Formula  Symmetry  System  Functional  Remark  Calculated bandgap energy [eV]
Li2ThSnSe4 (lithium thorium tin selenide)  P2/m, No. 10  (001) plane strained biaxially by -2%  DD-r²SCANH  -  1.42
Ta2W2Mo  I4mm  -  HSE06  -  0.00
BiCuSSi  R3m, No. 160  -  HISS  -  0.99
chalcopyrite BeSiAs2  I-42d  -  r²SCAN50  -  3.68
HfNbC2 (hafnium niobium carbide)  R-3m, No. 166  (11-20) plane strained biaxially by +2%  PBEsol  -  0.00
Y2Mn2CoRuGe4  C222  -  HSE06  -  0.00
BaMnOS  P2_1/m, No. 11  (010) plane strained biaxially by +2%  AK13  -  3.18
Br2Cl2Cs2Pb  I4/mmm, No. 139  -  HSE06  -  3.29
pyrite-type GeN2  -  (001) biaxial strain, ε∥ = +1.5%, ε⊥ = 0  RS-DDH  -  3.39
Al5P3BiSb  R3m  -  HISS  -  0.43
ordered MnIn0.5Al0.5  P4/mmm, No. 123  -  HSE06  -  0.00
Be4CdS2Se3  Imm2, No. 44  -  HSE12s+SOC  -  3.08
YZrLi2  Fm-3m  -  HISS  -  0.00
C6Ge5W  C222, No. 21  under 12 GPa  PBEsol  -  0.00
InAl3Ga2N6 (indium aluminum gallium nitride)  Cm, No. 8  -  HLE17  -  2.95
CsO8RbSe2Sr  R3m, No. 160  -  r²SCAN0+SOC  -  7.56
K2AlGaSe4  I-4  -  DD-RSH-CAM  -  3.93
YAlO3  R-3c  -  HSE06  -  6.82
AlIn5P4Sb2  P3m1, No. 156  +1.5% [1-100] uniaxial strain, lateral dimensions fixed  PBE0  doubtful  0.36
BaNi  P63/mmc  -  v2-sregTM  -  0.00
LiMnCl6 (lithium manganese chloride)  C2/m, No. 12  using the LiTcCl6 cell parameters  HISS  -  1.27
Mg2Pb2Se3Te  Cm  -  PBEsol  -  0.85
LiAgAt2  P3m1  -  HISS+SOC  -  1.74
SeSnTe  P3m1, No. 156  -  HSE06  -  0.00